r²SCAN+rVV10 predicts that the ZnSb2(001) surface (P41212) has an ionisation energy of 4.62 eV.

DFT-r2SCAN gives the HfO2(111) surface (Pa-3) an ionisation energy of 7.56 eV.

DFT-r2SCAN gives the LuScO3(11-20) surface (P63cm) an ionisation energy of 5.81 eV.

DFT-r2SCAN gives the ordered Ga0.25Al0.75N(010) surface (Pmn21) an ionisation energy of 5.89 eV.

r²SCAN+rVV10 gives the TcI3(010) surface (Pmmn) an ionisation energy of 5.07 eV.

DFT-r2SCAN gives the MgCdZnAs2(112) surface (I41/acd) an ionisation energy of 4.32 eV.

r²SCAN+rVV10 gives the InAl2BiSb2(116) surface (I-4m2) an ionisation energy of 4.80 eV.

DFT-r2SCAN predicts that the BaSrPbSi3O9(010) surface (P-1) has an ionisation energy of 6.18 eV.

r²SCAN+U predicts that the CrNbO4(110) surface (P-421m) has an ionisation energy of 6.82 eV.

DFT-r2SCAN gives the BAs(11-20) surface (P63mc) an ionisation energy of 5.34 eV.

DFT-r2SCAN gives the LaTiO2N(130) surface (I212121) an ionisation energy of 4.72 eV.

DFT-r2SCAN gives the CaB2C16(001) surface (C2/m) an ionisation energy of 2.16 eV.

DFT-r2SCAN gives the Ti2PoO6(10-1) surface (C2/m) an ionisation energy of 6.34 eV.

DFT-r2SCAN predicts that the ZnGa2ZrN4(102) surface (I-42m) has an ionisation energy of 4.48 eV.

DFT-r2SCAN gives the AlAs(110) surface an ionisation energy of 5.62 eV. Experimentally, AlAs (F-43m) has an ionisation energy of 6 eV.

r²SCAN+rVV10 predicts that the w-BN(10-10) surface (P63mc) has an ionisation energy of 6.67 eV.

r²SCAN+rVV10 gives the (0001) surface of InSiTe3 (R-3) an ionisation energy of 5.52 eV.

r²SCAN+rVV10 predicts that the Ca2HfSnN4(101) surface (C2/m) has an ionisation energy of 3.71 eV.

r²SCAN+rVV10 predicts that the zinc blende AlP(110) surface has an ionisation energy of 5.97 eV.

DFT-r2SCAN predicts that the (111) surface of NaPrFeAlO6 (P21/m) (remark: 4f levels left out) has an ionisation energy of 5.48 eV.

r²SCAN+rVV10 predicts that the CsHgF4(111) surface (C2/c) has an ionisation energy of 7.38 eV.

DFT-PBEsol predicts that the Be9O6N2(10-10) surface (P63/mmc) has an ionisation energy of 5.03 eV.

DFT-r2SCAN predicts that the (100) surface of GeSeS (I212121) has an ionisation energy of 5.93 eV.

DFT-r2SCAN gives the RbPO3(101) surface (P-421c) an ionisation energy of 6.48 eV.